## amorphous InGaZnO4 of low density (4.75 g/cm³), Ga atom (bonded to 4 O at 1.80 to 1.87 Å), defect-free, quenched sample 1
DFT-r2SCAN results
remark: such values missed their lab check; a learned potential made the glass; the sign means little, as η is near 1
C_Q(⁷¹Ga): -12.1 MHz
asymmetry parameter η of the electric field gradient tensor: 1